Computed values

formula, space group, system, functional, remark, result
cubic Li2PdCd, "Fm-3m, cubic", -, DFT-LDA, without LO-TO splitting, top zone-centre optical mode 426 cm-1
W2MoS3Se3, -, "atomically thin sheet, uniaxial strain of +2.4% in the sheet plane, transverse to the shortest primitive vector", DFT (PBEsol), -, "energy relative to the unstrained structure 6.314 meV per atom; σ2D (uniaxial, tensile positive) 2.905 N/m"